Ti3Mo3B4 (space group Amm2), (013) surface | r2SCAN meta-GGA | γ$_{surf}$ 3.33 J/m^2
ZnSr$_{2}$Li (space group #38), (001)-oriented surface | r2SCAN meta-GGA | γ$_{surf}$ 0.36 J/m^2
MoTa$_{2}$C$_{3}$ (space group #71), (130)-oriented surface | r2SCAN meta-GGA | γ$_{surf}$ 1.49 J/m^2
ordered Cu$_{2}$Hg$_{0.125}$Cd$_{0.875}$SiS$_{4}$ (space group #8), (100)-oriented surface | r2SCAN meta-GGA | γ$_{surf}$ 0.24 J/m^2
RuNi$_{2}$La$_{4}$ (space group #122), (001)-oriented surface, spin polarization neglected | r2SCAN meta-GGA | γ$_{surf}$ 0.80 J/m^2
MnZn$_{3}$Hg$_{8}$Te$_{12}$ (space group #1), (10-1)-oriented surface | r²SCAN+rVV10 | γ$_{surf}$ 0.40 J/m^2
WC-type hafnium monosulfide (space group #187), (20-21)-oriented surface | r2SCAN meta-GGA | γ$_{surf}$ 1.88 J/m^2
ordered Mg$_{0.125}$Cd$_{0.875}$Te (space group #216), (210)-oriented surface | r²SCAN+rVV10 | γ$_{surf}$ 0.58 J/m^2
double perovskite CaSr$_{2}$TeO$_{6}$, (11-1)-oriented surface | r2SCAN meta-GGA | γ$_{surf}$ 1.25 J/m^2
Rh$_{2}$As (space group #62), (210)-oriented surface | r2SCAN meta-GGA | γ$_{surf}$ 1.42 J/m^2
ZrCuKSe$_{3}$ (space group #63), (010)-oriented surface | r2SCAN meta-GGA (remark: may be polar) | γ$_{surf}$ 0.67 J/m^2
AlNb$_{3}$C$_{2}$ (space group #194), (0001)-oriented surface | r2SCAN meta-GGA | γ$_{surf}$ 2.44 J/m^2
Ni$_{2}$Hf (space group #139), (110)-oriented surface, spin polarization neglected | r2SCAN meta-GGA | γ$_{surf}$ 1.79 J/m^2
SrMg16Al12 (space group I-43m), (211) surface | r2SCAN meta-GGA | γ$_{surf}$ 0.79 J/m^2
pyrochlore V$_{2}$Lu$_{2}$O$_{7}$ (space group #227), (110)-oriented surface | r2SCAN meta-GGA | γ$_{surf}$ 1.20 J/m^2
PdGdKO$_{3}$ (space group #12), (001)-oriented surface | r2SCAN meta-GGA | γ$_{surf}$ 0.45 J/m^2
Ni$_{27}$CrSi$_{26}$ (space group #221), (110)-oriented surface | GGA-PBEsol | γ$_{surf}$ 0.87 J/m^2
Zn$_{16}$CdHg$_{7}$Mg$_{8}$S$_{32}$ (space group #111), (101)-oriented surface | r2SCAN meta-GGA | γ$_{surf}$ 0.49 J/m^2
Mg$_{4}$Al$_{3}$Os(HPO$_{4}$)$_{4}$(PO$_{4}$)$_{4}$·8H$_{2}$O (space group #1), (111)-oriented surface | r2SCAN meta-GGA (remark: may be polar) | γ$_{surf}$ 0.81 J/m^2
BaIBr (space group Pnma), (111) surface | r²SCAN+rVV10 | γ$_{surf}$ 0.41 J/m^2
FeRh4Si2 (space group R-3m), (11-20) surface | r2SCAN meta-GGA | γ$_{surf}$ 2.01 J/m^2
Ge$_{15}$TaTe$_{8}$Se$_{8}$ (space group #1), (100)-oriented surface | r2SCAN meta-GGA (remark: may be polar) | γ$_{surf}$ 0.10 J/m^2
lanthanum chromium triantimonide (space group #57), (110)-oriented surface | r²SCAN+rVV10 | γ$_{surf}$ 0.85 J/m^2
GaZn$_{3}$Sr$_{3}$ (space group #12), (20-1)-oriented surface | r2SCAN meta-GGA | γ$_{surf}$ 0.43 J/m^2
Ni$_{5}$Co$_{4}$ (space group #139), (211)-oriented surface | r2SCAN meta-GGA | γ$_{surf}$ 2.54 J/m^2
Rh$_{5}$Mg$_{2}$SiB$_{2}$ (space group #127), (310)-oriented surface | r2SCAN meta-GGA | γ$_{surf}$ 2.21 J/m^2
Al$_{3}$Gd$_{2}$ (space group #43), (331)-oriented surface | r2SCAN meta-GGA | γ$_{surf}$ 1.21 J/m^2
Sn$_{2}$Hf$_{3}$ (space group #127), (201)-oriented surface | r2SCAN meta-GGA | γ$_{surf}$ 1.41 J/m^2
Mn2Pd3 (space group I4/mmm), (107) surface | RPBE | γ$_{surf}$ 1.27 J/m^2
ZnZrN2 (space group Pna21), (011) surface | r2SCAN meta-GGA (remark: may be polar) | γ$_{surf}$ 1.72 J/m^2
WTa$_{4}$ (space group #87), (310)-oriented surface | r2SCAN meta-GGA | γ$_{surf}$ 2.79 J/m^2
zinc aluminum telluride (space group #82), (101)-oriented surface | r²SCAN+rVV10 | γ$_{surf}$ 0.59 J/m^2